Simulation summary

Crystal	System	Theory	Remark	Difference in gas-referenced transition-state energy between the covered and clean surfaces (covered − clean) [eV]
elementary step SiH4* → SiH3* + H* on (CH3)3CN-covered Mo(110) with 2.9 preadsorbed (CH3)3CN per nm²	surface cell area 1.75 nm²	RPBE//rev-vdW-DF2	the clean surface's cell may differ in width; the clean surface's value is doubtful	0.89
the reaction RuO4* → RuO3* + O* on Ru(0001) precovered with 11.8 Si per nm²	1.02 nm² cell	optB88-vdW//rev-vdW-DF2	the same calculation in rev-vdW-DF2 missed its lab check on clean surfaces' barriers; the layer has a lower arrangement that the search missed; the barrier may be too high, as the path starts above the reactants' lowest state; the saddle has no imaginary mode on a rigid slab; the surface itself rearranges; the layer rearranges into a lower form than its reference; the clean surface's value is doubtful	-3.76
SiCl4* → SiCl3* + Cl* on Si-precovered Ni/Si-terminated NiSi(111) (2.6 Si/nm²)	surface cell area 1.16 nm²	optB88-vdW//rev-vdW-DF2	the same calculation in rev-vdW-DF2 missed its lab check on clean surfaces' barriers; it binds differently on the clean surface	0.08
the reaction Rh(cod)(Cp)* → Rh(Cp)* + cod* on Rh(111) precovered with 5.7 NH per nm²	1.57 nm² cell, cod: 1,5-cyclooctadiene	rev-vdW-DF2	this method missed its lab check on clean surfaces' barriers; DFT didn't follow the whole path; it binds differently on the clean surface; the clean surface's value is doubtful	1.15